- RhPd12Ag3 [P4/mmm]: r²SCAN (remark: doubtful) density of states within about 0.4 eV of the Fermi level 0.970 states/eV per atom, spin polarisation near the Fermi level -27.46 %
- AuAg2 [Fddd]: HISS density of states within about 0.4 eV of the Fermi level 0.231 states/eV per atom
- orthorhombic CaLaPdCu [Amm2, no. 38], Ba atom occupying a La lattice site (BaLa), 1 out of 6: BEEF-vdW density of states within about 0.4 eV of the Fermi level 0.693 states/eV per atom
- tetragonal PtPd₄MgGe [P4/mmm, no. 123]: r²SCAN density of states within about 0.4 eV of the Fermi level 0.650 states/eV per atom
- tetragonal ScPd₁₄Zn [P4/mmm, no. 123]: MS-PBEl density of states within about 0.4 eV of the Fermi level 1.100 states/eV per atom
- TaSn3S2Se6 [P3m1]: optB86b-vdW density of states within about 0.4 eV of the Fermi level 0.225 states/eV per atom
- Sr2Pt3PdSi4 [P-4m2]: optB88-vdW density of states within about 0.4 eV of the Fermi level 0.462 states/eV per atom
- TiPt5P [P4/mmm], neutral Ti-on-P antisite, 28-atom cell: r²SCAN+D3(BJ)-ATM density of states within about 0.4 eV of the Fermi level 0.521 states/eV per atom
- tetragonal PtMn [P4/mmm, no. 123]: WC (remark: not the ground state) density of states within about 0.4 eV of the Fermi level 0.689 states/eV per atom, spin polarisation near the Fermi level 3.33 %, largest spin moment on one atom 3.726 μB; vs expt.: ordered moment 4.3 μB (for Mn, neutron diffraction)
- orthorhombic BaAu₂GaGe [Cmme, no. 67], In atom occupying a Ga lattice site (InGa), 1 out of 6: GGA-PBEsol density of states within about 0.4 eV of the Fermi level 0.495 states/eV per atom
- Y3GeTe2 [C2/m]: GGA-PBEsol density of states within about 0.4 eV of the Fermi level 0.332 states/eV per atom, shear modulus (Hill average) 40.55 GPa, Young's modulus (Hill average) 101.2 GPa, Poisson's ratio (Hill average) 0.248, longitudinal speed of sound in a polycrystal 4.464 km/s, transverse speed of sound in a polycrystal 2.583 km/s
- triclinic MgCu₂Zn₁₀ [P1̄, no. 2], neutral Zn vacancy (VZn) (14-fold site), 26 atoms per supercell: r²SCAN density of states within about 0.4 eV of the Fermi level 0.269 states/eV per atom
- tetragonal Y₂RuNi₃Ga₄ [P4̄m2, no. 115]: r²SCAN density of states within about 0.4 eV of the Fermi level 0.543 states/eV per atom
- tetragonal Ti₂Pt [I4/mmm, no. 139], neutral interstitial N (Nᵢ), 27 atoms per supercell: SOGGA density of states within about 0.4 eV of the Fermi level 0.788 states/eV per atom
- hexagonal magnesium diboride, S atom occupying a B lattice site (SB), 1 out of 48: HSE density of states within about 0.4 eV of the Fermi level 0.162 states/eV per atom
- Y6SiS5 [C2/m]: LAK density of states within about 0.4 eV of the Fermi level 0.363 states/eV per atom
- triclinic SrAu₁₁Cu [P1̄, no. 2], neutral Au vacancy (VAu) (next to 12 Au, 1 Cu and 1 Sr), 26 atoms per supercell: HSE (remark: doubtful) density of states within about 0.4 eV of the Fermi level 0.203 states/eV per atom
- tetragonal CrIrPt₂ [P4/mmm, no. 123], Ga atom occupying a Pt lattice site (GaPt), 1 out of 16: r²SCAN density of states within about 0.4 eV of the Fermi level 0.912 states/eV per atom, spin polarisation near the Fermi level 49.41 %, net spin moment of the cell 20.82 μB, largest spin moment on one atom 3.033 μB
- trigonal La₇YCo₃ [P3, no. 143]: mBEEF density of states within about 0.4 eV of the Fermi level 1.104 states/eV per atom
- trigonal AuAgCuIn [P3m1, no. 156]: BEEF-vdW density of states within about 0.4 eV of the Fermi level 0.277 states/eV per atom
- orthorhombic Au₃Cu₄ [Fmmm, no. 69]: optB88-vdW density of states within about 0.4 eV of the Fermi level 0.274 states/eV per atom
- Cu3SbS4 [Pmn21], Zr substituting for Cu (site 2 of 2), 1 in 12: GGA-PBEsol density of states within about 0.4 eV of the Fermi level 0.427 states/eV per atom
- L12-ordered Fe₃Pt: DFT-LDA density of states within about 0.4 eV of the Fermi level 1.473 states/eV per atom, spin polarisation near the Fermi level -8.75 %, largest spin moment on one atom 2.412 μB; vs expt.: ordered moment 2.7 μB (Cu3Au type, for Fe, 4.2 K, atomically ordered)
- monoclinic La₄Br₅Cl [C2/m, no. 12], neutral Br vacancy (VBr) (site 2 of 3), 30 atoms per supercell: r²SCAN+SOC density of states within about 0.4 eV of the Fermi level 0.530 states/eV per atom
- monoclinic CuAl₁₁ [C2/m, no. 12]: r²SCAN density of states within about 0.4 eV of the Fermi level 0.362 states/eV per atom
- Ti2MoAl5 [P4/mmm], neutral Ti-on-Al antisite (next to 8 Al and 4 Mo), 32-atom cell: r²SCAN+SOC density of states within about 0.4 eV of the Fermi level 0.613 states/eV per atom
- monoclinic BaRh₂Si₂ [P2₁/c, no. 14], Co atom occupying a Rh lattice site (CoRh) (site 2 of 2), Co doping level: 6.25%: GGA-PBEsol density of states within about 0.4 eV of the Fermi level 0.346 states/eV per atom
- YZr2Pd9 [P4/mmm], neutral Pd vacancy (site 2 of 4), 24-atom cell: GGA-PBEsol density of states within about 0.4 eV of the Fermi level 0.146 states/eV per atom
- monoclinic TiW₃O₈ [P2, no. 3]: GGA-PBEsol density of states within about 0.4 eV of the Fermi level 0.453 states/eV per atom, energy of mixing from WO2 and TiO2 in the Pbcn structure 64.42 meV/atom
- orthorhombic Nb₂MoReS₈ [Imm2, no. 44]: rVV10 density of states within about 0.4 eV of the Fermi level 0.541 states/eV per atom
- B2 ruthenium aluminide [Pm3̄m, no. 221], Au atom occupying an Al lattice site (AuAl), 1 out of 16: TM density of states within about 0.4 eV of the Fermi level 0.795 states/eV per atom
- MnFe2Pt2Ni5 [C2/m], neutral Pt vacancy, 30-atom cell: GGA-PBEsol density of states within about 0.4 eV of the Fermi level 0.963 states/eV per atom, spin polarisation near the Fermi level -32.08 %, net spin moment of the cell 38.8 μB, largest spin moment on one atom 3.304 μB